Simulation summary

We ran ωB97X-D3(BJ) on the addition reaction MoOCl$_{4}$ + H$_{2}$S → Mo(OH)(SH)Cl$_{4}$ in the gas phase and found that its H–S distance in the product (broken bond) is 4.46 Å, its H-S Mayer BO (cleaved bond, product) is 0.00, its Mo–S internuclear separation for the product's new bond is 2.34 Å, its Mayer bond order (MBO) of the newly formed Mo–S bond in the product is 1.30, its H–O internuclear separation for the product's new bond is 0.97 Å and its Mayer bond order (MBO) of the newly formed H–O bond in the product is 0.91.